Task: estimate the DFT (r2SCAN) result for an O atom (bonded to 3 Ga; 2.10 Å from the defect) at an O vacancy holding one H (charge -1; as H on metal; the missing O was bonded to 3 Ga; nearest metals Ga at 1.7 Å, Ga at 1.7 Å, Ga at 1.7 Å, Ga at 3.5 Å and Ga at 3.7 Å) in amorphous In-Ga-Zn oxide (In:Ga:Zn = 1:4:1) (remark: such values missed their lab check; a learned potential made the glass; metals trap two of the electrons, and in HSE06 such forms are almost never as stable as charge +1).
Answer: electric quadrupole coupling constant C_Q of the O-17 nucleus 6.26 MHz and EFG asymmetry parameter η 0.47